Formula & Symmetry & System & Functional & Remark & Result \\
\hline
Sn$_2$BiSbTe$_5$(010) surface & Cm, No. 8 & 12.4 Å thin film & DFT (PBEsol) & - & ionization potential 4.42 eV \\
AgZnInSe3 & Cm & - & DFT (r2SCAN) & - & lattice constant a 13.93 Å; lattice constant b 4.155 Å; lattice constant c 6.018 Å \\
NiAl2O4 & Fd-3m & Co substituting for Ni, 12.5% Co & DFT (PBEsol) & doubtful: the cells may differ in a second way, such as a distortion that only some of them made, so their differences needn't come from the stated change & density of states within about 0.4 eV of the Fermi level 0.429 states/eV per atom \\
Cd$_3$HgS$_4$(010) surface & Pmn2$_1$, No. 31 & 14.3 Å thin film & HLE17 & - & ionization potential 7.39 eV \\